{"compound": "AlN (aluminum nitride)", "system": "Mn replacing Al (MnAl), charge +2, spin 1, about C3v symmetry, nucleus: Al with 4 N at 1.89 Å, 5.02 Å from the atom with the most spin", "method": "HSE", "remark": "the isotropic part lacks core polarization", "principal ²⁷Al hyperfine value (smallest in size) [MHz]": -0.34, "principal ²⁷Al hyperfine value (middle in size) [MHz]": -0.78, "principal ²⁷Al hyperfine value (largest in size) [MHz]": -0.78}
{"compound": "theta-Al2O3", "space_group": "C2/m", "system": "Mg on Al's site next to N on O's site, charge +1, spin 1/2, on the O site with 3 Al at a mean 1.83 Å and the Al site with 6 O at a mean 1.93 Å, about C1 symmetry, nucleus: Al with 5 O at 1.87 to 1.93 Å and 1 N at 2.10 Å, 2.1 Å from the atom with the most spin", "method": "HSE", "remark": "the isotropic part lacks core polarization", "principal ²⁷Al hyperfine value (smallest in size) [MHz]": -10.6, "principal ²⁷Al hyperfine value (middle in size) [MHz]": -14.1, "principal ²⁷Al hyperfine value (largest in size) [MHz]": -14.4}